| formula | functional | remark | static relative permittivity ε_r |
|---|---|---|---|
| a-Zr₀.₅₇Si₀.₄₃O₂ | r²SCAN | a learned potential made the glass | 12.297 |
| amorphous Zr40Al34Hf26 oxide | r²SCAN | a learned potential made the glass | 17.568 |
| a-Al₀.₃₂Y₀.₃Hf₀.₂₉Sc₀.₀₉O₁.₆₅ | r²SCAN | a learned potential made the glass | 16.550 |
| amorphous calcium silicon oxynitride (Si/(Ca+Si) = 0.5, N/(N+O) = 0.36) | r²SCAN | a learned potential made the glass | 11.175 |